Calculated properties

PBE gives the V_Ge^0 defect in a sheet of GeBiSbTe4 (supercell of 28 atoms) (remark: doubtful) an electron work function of 4.60 eV.
r2SCAN+D3(BJ) gives the Cd2ZnSSe2 (100) surface [I-4m2, #119] (10.5 Å slab) a surface energy σ of 0.54 J/m².
CHGNet 0.3.0 (machine-learned potential) gives the chalcopyrite copper gallium diselenide (110) surface [I-42d, #122] (4.0 Å slab) a surface energy σ of 0.22 J/m².
PBE gives the InAl2 (10-10) surface [P-3m1, #164] (13.3 Å slab) an average nearest-neighbour interatomic distance of 2.859 angstrom, a separation of the film's two opposite outermost atomic planes of 12.06 angstrom and a shortest nearest-neighbor distance of 2.720 angstrom.
As measured, NaAuF4 (I4/mcm) has a = 5.64, c = 10.49 Å (KBrF4 type, X-ray powder diffraction). r2SCAN predicts that NaAuF4 [I4/mcm] has a length of lattice vector a of 5.585 angstrom and a c-axis length of 10.43 angstrom.
r2SCAN predicts that the V_Si^0 defect (site 4 of 6) in Si6Ge5Sn [P3m1, #156] (supercell of 36 atoms) has an average outward breathing displacement of the defect's nearest neighbours of -0.543 angstrom and a largest displacement of a host atom of 2.033 angstrom.
optB88-vdW predicts that a sheet of SnPtSe4 [C2/m] (1 layer) has an electron affinity (EA) of 4.92 eV.
LDA gives CrAu3 [Pm-3m, #221] a magnetization M of 1.11 μB/atom.
r2SCAN predicts that the (11-20) surface of NbMoN2 [P3m1] (5.8 Å film) has a DOS within ~0.2 eV of E_F of 0.603 states/eV per atom.
LDA gives AlGaB3N2P3 [Cm] a volume per atom of 11.8 Å³ per atom.
PBEsol gives LaCo3Ni2 [Cmmm, #65] a formation energy from the elements of -0.08 eV/atom.
PBEsol predicts that the B2 HfOs (110) surface (11.4 Å slab) has a calculated band gap E_g of 0.00 eV.
PBEsol predicts that the Ru3Co (001) surface [C2/m, #12] (9.1 Å slab) has a spin polarization P close to the Fermi level of 3.00 %.
LDA predicts that the TiVGe4 (110) surface [F222, #22] (8.6 Å slab) (remark: doubtful: it includes the strain energy of another functional's geometry) has a surface energy σ of 1.86 J/m².
PBEsol gives the As_Se defect in pyrite-type zinc diselenide (1/16 substitution) a substitution energy E_sub of 0.79 eV.
PBEsol predicts that the IrRu2NiGe2 (001) surface [P-4m2, #115] (6.2 Å slab) has a calculated band gap E_g of 0.00 eV.
Measurements on TiO2 (rutile, P42/mnm) find an electron affinity of 4 eV (single crystal, vacuum-reduced n-type, derived using Au work function 4.9 eV, Au Schottky barrier height). LAK gives the (001) face of titanium dioxide(B) (12.7 Å slab) an electron affinity (EA) of 4.28 eV.
PBE gives the Re_W defect in 2H-WSSe [P63mc, #186] (1/8 substitution) (remark: doubtful) a total magnetization of the cell of 0.260 Bohr magnetons and a largest single-site spin moment (m_max) of 0.110 Bohr magnetons.
r2SCAN gives the Al_Cd defect (next to 4 Br and 2 S) in CdSbS2Br [C2/m, #12] (1/6 substitution) a length of lattice vector a of 13.03 angstrom, a lattice constant b of 4.016 angstrom, a c-axis length of 9.700 angstrom, an average bond length at the dopant site (6 nearest neighbors) of 2.508 angstrom and a lattice volume change on a per-atom basis of 0.087 %.
Experimentally, MnS2 (hauserite, Pa-3) has a formation enthalpy of -223.8 kJ/mol, or -0.7732 eV/atom (298.15 K). PBE+D3(BJ) gives manganese disulfide [P-1, #2] a formation energy from the elements of -0.69 eV/atom.
CHGNet 0.3.0 (machine-learned potential) predicts that the TiNbO4 (010) surface [Cmmm, #65] (10.2 Å slab) has a surface energy σ of 0.37 J/m².
PET-OMat-S (machine-learned potential) gives the Ru2FePb (110) surface [Fm-3m, #225] (4.4 Å slab) a surface energy σ of 1.12 J/m².
PBE predicts that the TiNiGe2 (100) surface [Pmn21, #31] (7.7 Å slab) has an electron work function of 4.11 eV.
PBE gives BaSrMgWO6 [F-43m, #216] a density of 6.625 g/cc, an average nearest-neighbour interatomic distance of 2.141 angstrom, a length of lattice vector a of 8.095 angstrom, a mean bond length at the Ba site for 12-fold coordination of 2.863 angstrom and a mean bond length at the Sr site for 12-fold coordination of 2.863 angstrom.